Computed values

formula & space group & system & functional & remark & result \\
\hline
alpha-Al2O3 & R-3c, no. 167 & Cu–Zn complex (Cu_{i}–Zn_{Al}), charge +1, spin 1/2, about C1 symmetry, nucleus: Cu with 6 O at 1.95 to 2.09 Å, 1 Zn at 2.18 Å and 1 Al at 2.28 Å, part of the defect and with the most spin & PBEsol on HSE06 geometries & - & spin-up minus spin-down electron count in the atom's Voronoi cell 0.560 electrons \\
non-crystalline In-Ga oxide of metal composition In:Ga = 1:1 & - & In atom (bonded to 5 O; 3.74 Å from the defect) at an O vacancy with one H 3.4 Å away (charge -1; as H on metal; the missing O was bonded to 3 In and 1 Ga; the metals nearest to the vacant site are In at 1.5 Å, In at 2.0 Å, Ga at 2.2 Å, In at 3.3 Å and Ga at 3.6 Å) & r²SCAN & not checked against measurements; a learned potential made the glass; metals trap two of the electrons, and in HSE06 such forms are almost never as stable as charge +1; without the cell's charged background, about 0.2 eV higher per unit of positive charge; with the core hole its sign may differ & In 1s binding energy shift in the initial-state approximation, relative to the In mean in the pristine film 0.14 eV; initial-state indium 1s core-electron binding energy minus that of the same atom without the defect 0.06 eV \\
hafnon (HfSiO4) & - & P–Al complex (P_{Si}–Al_{Si}), charge -1, spin 1/2, about C1 symmetry, nucleus: O with 1 P at 1.68 Å and 2 Hf at 2.12 to 2.20 Å, 1.68 Å from the atom with the most spin & r2SCAN on HSE06 geometries & this charge is never the stable one; in a test radical the isotropic part was over 25% off the all-electron value & isotropic hyperfine parameter a for ¹⁷O -149 MHz; electron–nuclear dipolar coupling constant T for ¹⁷O (A∥ = A_iso + 2T) -27.2 MHz \\
gas-phase dissociative ionization e⁻ + La(iPr-fmd)3 → La(iPr-fmd)2 + iPr-fmd⁺ (rearranged) + 2 e⁻ & - & iPr-fmd: N,N'-diisopropylformamidinato & ωB97M-V//ωB97X-D3(BJ) & not checked against measurements & 0 K thermochemical threshold energy 10.74 eV \\
a-InGaZnO4 surface at a coverage of 6.9 OH/nm² & - & band of the bend of OH bonded to Ga (the lower in wavenumber of 2 such; one mode per cell), 1.2 nm² cell & rev-vdW-DF2 & such values missed their lab check in r2SCAN+rVV10; one small patch, and a learned potential made the glass & harmonic wavenumber 823 cm^-1 \\
cubic intermetallic Nb3Al & Pm-3n, no. 223 & freestanding 0.46-nm-thick (100)-oriented thin film, 3 atomic layers, both faces Al/Nb-terminated, 300 K, current along the more conductive in-plane <100> axis & PBEsol on rescaled r2SCAN geometries & not checked against measurements; functionals differ widely on its moments & ballistic conductance normalised to width 4.63 G₀/nm; ballistic conductance per unit cross-sectional area 0.795 ×10¹⁵ S/m²; ballistic conductance per area normalized to the bulk value 0.822; ratio of electrical conductivity to that of the bulk for a common constant relaxation time 1.01; G↑/(G↑ + G↓) in the ballistic limit (↑ = majority spin) 59 % \\
non-crystalline Ga-Zn oxide of metal composition Ga:Zn = 1:1 & - & O atom (bonded to 1 Ga and 3 Zn; 3.82 Å from the defect) at an O vacancy holding one H (charge -1; as H on metal; the missing O was bonded to 2 Ga and 1 Zn; nearest metals Zn at 1.7 Å, Ga at 1.7 Å, Ga at 2.1 Å, Zn at 3.4 Å and Ga at 3.5 Å) & LAK on r2SCAN geometries & such values missed their lab check; a learned potential made the glass; metals trap two of the electrons & ¹⁷O quadrupole coupling C_Q (eQV_zz/h) 3.37 MHz \\
HCOOH* dissociation to CHOH* + O* on F/Ir(211) with 12.8 F atoms/nm² & - & 1.09 nm² cell & harmonic transition-state theory on optB88-vdW//rev-vdW-DF2 & the same calculation in rev-vdW-DF2 missed its lab check on clean surfaces' barriers; the layer rearranges into a higher form than its reference, and a lower one may exist; the barrier may be too low, as DFT didn't follow the whole path & log10 of the forward rate constant in s⁻¹ at 200 °C -13.6; log10 of the forward rate constant in s⁻¹ at 300 °C -9.1; log10 of the forward rate constant in s⁻¹ at 400 °C -5.9; log10 of the reverse rate coefficient in s⁻¹ per surface site at 300 °C, for unit coverages of the reacting species -4.0; log10 of the reactive sticking probability at 300 °C, assuming no blocking by the layer -16.4 \\
wurtzite GaN & P63mc, no. 186 & F–Cd complex (F_{N}–Cd_{Ga}), charge +1 & r²SCAN & - & Ga Bader charge averaged over 2 atoms located 3.9 Å from the center of the defect 1.62 e; N Bader charge averaged over 2 atoms located 4.0 Å from the center of the defect -1.60 e; Ga Bader charge averaged over 2 atoms located 4.1 Å from the center of the defect 1.62 e \\
hydroxyl-covered monoclinic HfO2(-111) with OH densities of 2.3 nm⁻² (terminal) and 2.3 nm⁻² (bridging) & - & Cl atom (in Cl4W; bonded to W, and to Hf of the surface; Cl-W 2.44 Å, Cl-surface Hf 2.73 Å; one of 2 alike) of the adsorbed product of the step O-H* + WCl5 → O-WCl4* + HCl, coverage 0.76 per nm² & r2SCAN ΔSCF on r2SCAN+rVV10 geometries & not checked against measurements; the product may have lower forms & Cl 2p3/2 binding energy shift relative to Cl bonded to H in gas-phase HCl -3.43 eV; ΔBE_initial(Cl 2p3/2) vs. Cl bonded to H in HCl(g) -0.54 eV; Cl 2p3/2 core-level shift minus its initial-state part, relative to Cl bonded to H in gas-phase HCl -2.89 eV \\
a shorted capacitor of polar (Pca21) Hf0.5Zr0.5O2 (001) between Si-ended CoSi2(001) electrodes & - & 8 cation planes thick, ordered alloy, fluorite-type CoSi2 strained to fit the film, abrupt single-domain model, polarization counted from cubic fluorite, with 1/2 N added for each outermost cation at its top interface, polarized toward the top interface & TASK on r2SCAN+rVV10 geometries & the same calculation in HSE06 missed its lab check; the electrode is strained by up to 5.1% & electron Schottky barrier height with polarization pointing away from the interface 1.79 eV; electron barrier height for polarization directed toward the interface 1.30 eV; EF − EV at the interface that the polarisation points away from 3.54 eV; hole SBH at the interface on the head side of the polarization vector 4.02 eV \\
cubic Si & Fd-3m, no. 227 & Mo_i at the undissociated 60° dislocation core, Burgers vector 1/2⟨110⟩, line along ⟨110⟩, glide plane (111), core structure: glide set, with a 5/7 ring and its core atoms paired along the line, one defect per 15.4 Å of line & r²SCAN & this method missed its lab check & defect–dislocation binding energy for q = +1, positive for attraction 0.52 eV \\
heavily zinc-doped silicon (Fd-3m, 3.12% of sites substituted, 1.5×10²¹ cm⁻³) & - & periodic array of neutral dopants, at the undoped r2SCAN lattice, no spin-orbit coupling & r²SCAN & not checked against measurements & EV − EF (undoped host with the same number of holes in jellium) 0.597 eV \\
Zr–N bond breaking by HF2⁻(aq) in the ZrF3-NH2 cluster model of an oxidized Zr nitride surface & - & 3 further explicit waters, etchant at 1 mol/L, a path on which the metal first binds the new group & ωB97M-V/SMD//B3LYP-D4 & this method missed its lab check; includes the metal's uptake of water; the metal may hold too few waters & ΔEel(separated reactants → reactant complex) -208.9 kJ mol⁻¹; ΔEel(separated reactants → TS1, Zr–F formation + H transfer) -192.4 kJ mol⁻¹; electronic energy of the first intermediate (bond intact, new non-water ligand on the metal) relative to the separated reactants -240.3 kJ mol⁻¹; electronic energy of the second transition state (formation of the Zr–F bond) with respect to the isolated reactants -225.2 kJ mol⁻¹; electronic energy change from separated reactants to the second intermediate, in which the metal has gained a ligand other than water and the bond is still intact -283.7 kJ mol⁻¹; third-step (Zr–N bond scission) transition-state electronic energy relative to the reactants at infinite separation -243.8 kJ mol⁻¹ \\
gaseous W(PF3)4⁻ & - & doublet, anion of: tetrakis(trifluorophosphine)tungsten & ωB97X-D3(BJ) & - & shortest W–P bond length (central atom to ligand) 2.209 angstrom; max. central atom-ligand distance d(W-P) 2.301 angstrom; smallest P–W–P valence angle 85 deg; widest P–W–P angle 173 deg \\
gaseous CoEt(CO)3 & - & name: tricarbonyl(ethyl)cobalt & binary-encounter-Bethe (BEB) theory on G0W0 levels//ωB97X-D3(BJ) & not checked against measurements & total EI cross section (50 eV) 16.6 Å²; total EI cross section (70 eV) 18.5 Å²; total EI cross section (100 eV) 18.9 Å²; total EI cross section (200 eV) 16.4 Å²; total EI cross section (500 eV) 10.5 Å²; total EI cross section (1000 eV) 6.58 Å² \\
Hhfac adsorbed on Al/Cu-terminated η2-CuAl(001) (axes b < c < a) & - & Hhfac: hexafluoroacetylacetone (enol) & optB88-vdW//rev-vdW-DF2 & the same calculation in rev-vdW-DF2 missed its lab check & surface binding energy of the adsorbate, Eb (negative if bound) -3.22 eV; E_f (vs. H2O(g), CH4(g), HF(g), H2(g)) 6.33 eV \\
anatase TiO2 & I41/amd, no. 141 & As at the O position & r²SCAN & - & As dopant offset from the lattice site at q = +7 2.33 angstrom \\
hexagonal Ru & P63/mmc, no. 194 & randomly distributed substitutional As on Ru sites, 3.1 per 100 lattice sites & r2SCAN on PBEsol geometries & - & electronic density of states at the Fermi energy, N(EF) 0.76 states/(eV atom) \\
non-crystalline In-Zn oxide of metal composition In:Zn = 1:5 & - & Zn atom (bonded to 4 O at 1.88 to 2.17 Å) (the higher in coupling of 2 such), defect-free, quenched sample 4 & r2SCAN with semicore states & such values missed their lab check; a learned potential made the glass & zinc-67 quadrupolar coupling C_Q 42.4 MHz \\
A-type La2O3 & - & C at the O position, net spin 1 μB at charge +1 and 2 μB at charge 0, in a metastable form at charge +1 & HSE06 & one charge is never the lowest (negative U); a lower electronic state was found; such values missed their lab check & full width at half maximum of the emission band at 0 K for electron capture at charge +1 0.41 eV \\
cubic Au & Fm-3m, no. 225 & F interstitial, under 1 bar each of HF and H2, if no compound forms & r2SCAN+rVV10 on rescaled r2SCAN geometries & not checked against measurements & log10 of the equilibrium concentration of dissolved F in atoms per host atom at 100 °C -39.3; log10 of the equilibrium concentration of dissolved F in atoms per host atom at 400 °C -23.6; log10 of the equilibrium concentration of dissolved F in atoms per host atom at 800 °C -16.2 \\
O interstitial near the SiO2/4H-SiC(11-20) interface & - & 0.8 Å into the amorphous SiO2 from interface 1, bonded to 2 Si at charge 0, bonded to 2 Si at charge -2 & HISS & one site in one model; a metastable level in HSE06; includes a wider rearrangement of the stack; its rebonding leaves an atom further out short of a bond; the defect moves or rebonds away from this site; not converged with the cell's size; its depth differs with its charge; the same calculation in HSE06 missed its lab check & thermodynamic charge-state transition energy (-1/-2) measured from the valence band top of 4H-SiC 2.57 eV \\
α-quartz SiO2 & P3221 & Zr on Si's site next to interstitial Li, in its lowest form at each charge & HSE06 & not checked against measurements & relaxation volume in charge state +1 with the Fermi level at the valence band maximum 22.1 Å^3; relaxation volume (charge state +1, electron reservoir at the CBM) 39.0 Å^3; linear strain dependence of the formation energy under in-plane biaxial tension on (001), defect charge +1, Fermi level pinned at the valence band edge -100 meV/%; rate of change of the formation energy with uniaxial-stress tensile strain along [100], q = +1, Fermi energy at the valence band edge, lowest value over orientations -81 meV/%; max. dE_f/dε over orientations (uniaxial stress ∥ [100], tensile ε > 0, q = +1, EF = E_VBM) 16 meV/% \\